Computed values

Calculations on Si-N bond scission by aqueous H3PO4 in Si(NH2)3-NHSi(OH)3 (a model cluster for Si3N4) (3 further explicit waters, etchant at 1 mol/L, associative path) with LC-ωPBE-D3(BJ)/SMD//B3LYP-D4 (remark: this method missed its lab check; probably overstates the barrier, as another protonated group would leave first; ωB97M-V's Si-N barriers are far below those from measured etch rates) yield a Gibbs free energy barrier at 25 °C (largest rise from the reactants or any preceding minimum) of 50.0 kJ mol⁻¹ and a base-10 logarithm of the per-bond Eyring rate in s⁻¹ at 25 °C and an etchant concentration of 1 mol L⁻¹ of 4.0.
With RPBE, we obtain for O diffusion along the coincidence interface of Mo(110) with Ta-terminated WC-type TaN(0001) (matched at 15:14 surface cells, rotated by 0.4°, TaN strained by 1.4% and -0.7%) (remark: the same calculation in r2SCAN missed its lab check; an idealized interface) a relative energy of substitutional O, referenced to the most stable O state there of 1.39 eV and a ΔE(O_i) relative to the most stable O state there of 0.00 eV.
Calculations on rock salt GaN with Zn on 33.3% of the cation sites and Nb on 16.7% of the cation sites (stress-free, one quasi-random Ga24Zn16Nb8N48 cell) with LDA (remark: not checked against measurements) yield a unit-cell edge length a of 4.265 Å.
Calculations on the step along [001] on the (110) surface of cubic RuAl (ruthenium monoaluminide) (space group Pm-3m) (unreconstructed, one layer high, from the vicinal (210) surface with terraces 6.3 Å wide, second lowest-energy edge termination in PBEsol at midway chemical potentials, whose least coordinated atom is Ru with 8 neighbours, with 0.5 fewer Al atoms per period than the crystal and its terraces would have) with PBEsol (remark: the same calculation in r2SCAN+rVV10 missed its lab check; the unreconstructed terrace may be unstable against steps) yield a step formation energy per period at chemical potentials midway between the elemental limits of 1326 meV, an E_step per unit length (μ midway between the pure-element limits) of 445.4 meV/Å, a step energy per repeat unit under Ru-rich conditions (Δμ_Ru = 0 relative to elemental Ru) of 1019 meV and a step energy per repeat unit under Al-rich conditions (Δμ_Al = 0 relative to elemental Al) of 1633 meV.
With r2SCAN+rVV10, we obtain for tetragonal (P4mm) BaTiO3(001) sandwiched between short-circuited Pt(001) electrodes (9 cation planes thick, ending in TiO2, fcc Pt strained to fit the film, abrupt single-domain model, polarity named as it started, planes counted from the interface that the polarization points away from) (remark: not checked against measurements; the film lost most of its polarization as it relaxed) a mean QTAIM charge of the cations in cation plane 7 of 2.30 e, a mean QTAIM charge of the cations in cation plane 8 of 1.56 e and a mean QTAIM charge of the cations in cation plane 9 of 2.15 e.
With harmonic transition-state theory on r2SCAN+rVV10//rev-vdW-DF2, we obtain for the reaction CH2NC(CH3)NC* → CHNC(CH3)NC* + H* on Ru(0001) (remark: the same calculation in rev-vdW-DF2 missed its lab check on barriers) a log10 of the forward rate constant in s⁻¹ at 200 °C of 11.5, a log10 of the forward rate constant in s⁻¹ at 300 °C of 11.8, a log10 of the forward rate constant in s⁻¹ at 400 °C of 12.0 and a log10 of the reverse rate coefficient in s⁻¹ per surface site at 300 °C, for unit coverages of the reacting species of 7.4.
Calculations on the gas-phase complex formed by MoOF4 and SiH(OSiH3)3 before they react to give MoO(Si(OSiH3)3)F3 with loss of HF (singlet; second reactant: a molecular model of a hydride; surface modeled: silica) with ωB97X-D3(BJ) yield a H-F bond distance (bond that forms during the reaction) of 2.68 Å and a bond order (Mayer) of the H–F bond formed on going from reactants to products of 0.00.
Calculations on a Zn atom (bonded to 5 O at 1.93 to 2.20 Å) in amorphous In-Ga-Zn oxide (In:Ga:Zn = 1:3:6) (defect-free, quenched sample 1) with r2SCAN (remark: such values missed their lab check; a learned potential made the glass) yield a ⁶⁷Zn NMR quadrupolar coupling parameter C_Q of -12.1 MHz and a ηQ of 0.40.
With RPBE//rev-vdW-DF2, we obtain for Rh(cod)Cp adsorbed on Rh(111) precovered with 7.6 O per nm² (1.57 nm² cell, cod: 1,5-cyclooctadiene) (remark: the same calculation in rev-vdW-DF2 missed its lab check on clean surfaces; the search may have missed a lower arrangement of the layer) a formation energy (against Rh(cod)Cp(g)) of 0.25 eV and an adsorption energy relative to that on the clean surface (positive = destabilized) of 0.07 eV.
Calculations on Cu incorporated on the Si sublattice in zinc-blende SiGe (an ordered alloy, charge 0, spin 1/2, about Cs symmetry, nucleus: Ge with 1 Cu at 2.39 Å and 3 Si at 2.39 to 2.40 Å, with the most spin) with DD-PBE0 on HSE06 geometries (remark: not the lowest state that a search found; not HSE06's ground state; probably depends on the cell's size; a mean over unlike nuclei or directions; sensitive to the k-mesh) yield an integrated spin magnetization in the atom's Voronoi volume of 0.177 electrons.
Calculations on the reaction In* + 3 F* + 2 HCOOH(g) → In vacancy + InF(HCOO)2(g) + 2 HF(g) at a top In atom (originally bonded to 6 F) on InF3(01-12) surface (1.17 nm² cell) with rev-vdW-DF2//r2SCAN+rVV10 (remark: r2SCAN+rVV10 missed its lab check on which materials etch) yield a ΔE_rxn per atom removed (overall reaction) of 3.33 eV.
With HSE06, we obtain for Cu incorporated on the In sublattice in cubic indium sesquioxide (on the In site with 6 O neighbours at a mean 2.18 Å, net spin 2 μB at charge 0 and 1 μB at charge -1, in a metastable form at charge -1) (remark: such energies were too low in their lab check) a Franck-Condon photoionization energy for electron release from charge -1 of 1.78 eV.